Calculated properties

With r2SCAN, we obtain for LuCuO2 (P63/mmc) (at 300 K) a phononic part of the thermal conductivity of 21 W m⁻¹ K⁻¹, a lattice thermal conductivity without isotope scattering of 21 W m⁻¹ K⁻¹, a phonon thermal conductivity κph in grains of size 100 nm of 8.9 W m⁻¹ K⁻¹, a thermal diffusivity of the lattice of 9.1 mm²/s, an isochoric heat capacity Cv of 2.33 MJ/(m³ K) and a heat-capacity-weighted anharmonic phonon linewidth as a percentage of frequency of 1.5.
Calculations on LaScS3 (Pnma) (at 300 K) with r2SCAN yield a phononic part of the thermal conductivity of 2.4 W m⁻¹ K⁻¹, a lattice thermal conductivity without isotope scattering of 2.5 W m⁻¹ K⁻¹, a phonon thermal conductivity κph in grains of size 100 nm of 1.8 W m⁻¹ K⁻¹, a thermal diffusivity of the lattice of 1.5 mm²/s, an isochoric heat capacity Cv of 1.66 MJ/(m³ K) and a heat-capacity-weighted anharmonic phonon linewidth as a percentage of frequency of 2.1.
Calculations on Al2Se3 (Cc) (at 300 K) with r2SCAN+rVV10 yield a lattice thermal conductivity (κl) along [100] of 7.4 W m⁻¹ K⁻¹, a κ_lat (b axis) of 6.1 W m⁻¹ K⁻¹ and a κL along c of 7.8 W m⁻¹ K⁻¹.
With r2SCAN+rVV10, we obtain for Sr3SbN (P63/mmc) (at 300 K) a lattice thermal conductivity (κl) along [100] of 1.4 W m⁻¹ K⁻¹, a κ_lat (b axis) of 1.4 W m⁻¹ K⁻¹ and a κL along c of 5.6 W m⁻¹ K⁻¹.
Calculations on Zn5Al2S8 (I-4m2) (at 600 K) with r2SCAN yield a lattice thermal conductivity (κl) along [100] of 5.1 W m⁻¹ K⁻¹, a κ_lat (b axis) of 5.1 W m⁻¹ K⁻¹ and a κL along c of 5.6 W m⁻¹ K⁻¹.
Calculations on BaSiN2 (Cmce) (at 600 K) with r2SCAN yield a phononic part of the thermal conductivity of 4.1 W m⁻¹ K⁻¹, a lattice thermal conductivity without isotope scattering of 4.2 W m⁻¹ K⁻¹, a phonon thermal conductivity κph in grains of size 100 nm of 3.4 W m⁻¹ K⁻¹, a thermal diffusivity of the lattice of 1.7 mm²/s, an isochoric heat capacity Cv of 2.42 MJ/(m³ K) and a heat-capacity-weighted anharmonic phonon linewidth as a percentage of frequency of 2.6.
With r2SCAN+rVV10, we obtain for Ba2Sr2As2O (I4/mmm) (at 300 K) a phononic part of the thermal conductivity of 1.8 W m⁻¹ K⁻¹, a lattice thermal conductivity without isotope scattering of 1.8 W m⁻¹ K⁻¹, a phonon thermal conductivity κph in grains of size 100 nm of 1.3 W m⁻¹ K⁻¹, a thermal diffusivity of the lattice of 1.3 mm²/s, an isochoric heat capacity Cv of 1.35 MJ/(m³ K) and a heat-capacity-weighted anharmonic phonon linewidth as a percentage of frequency of 4.7.
With r2SCAN, we obtain for Nd3WO6(BO3) (P63) (at 300 K) a lattice thermal conductivity (κl) along [100] of 2.6 W m⁻¹ K⁻¹, a κ_lat (b axis) of 2.6 W m⁻¹ K⁻¹ and a κL along c of 2.9 W m⁻¹ K⁻¹.
With r2SCAN, we obtain for MgIrO4 (Pnc2) (at 300 K) a lattice thermal conductivity (κl) along [100] of 14 W m⁻¹ K⁻¹, a κ_lat (b axis) of 21 W m⁻¹ K⁻¹ and a κL along c of 31 W m⁻¹ K⁻¹.
With r2SCAN, we obtain for SrGe2P2 (P42mc) (at 600 K) a phononic part of the thermal conductivity of 0.82 W m⁻¹ K⁻¹, a lattice thermal conductivity without isotope scattering of 0.82 W m⁻¹ K⁻¹, a phonon thermal conductivity κph in grains of size 100 nm of 0.70 W m⁻¹ K⁻¹, a thermal diffusivity of the lattice of 0.48 mm²/s, an isochoric heat capacity Cv of 1.71 MJ/(m³ K) and a heat-capacity-weighted anharmonic phonon linewidth as a percentage of frequency of 6.2.
With r2SCAN, we obtain for Sr3CaPtO6 (R-3c) (at 300 K) a lattice thermal conductivity (κl) along [100] of 4.9 W m⁻¹ K⁻¹, a κ_lat (b axis) of 4.9 W m⁻¹ K⁻¹ and a κL along c of 7.0 W m⁻¹ K⁻¹.
With r2SCAN, we obtain for BaMnO2Se (Cmcm) (at 300 K) a lattice thermal conductivity (κl) along [100] of 6.1 W m⁻¹ K⁻¹, a κ_lat (b axis) of 2.4 W m⁻¹ K⁻¹ and a κL along c of 16 W m⁻¹ K⁻¹.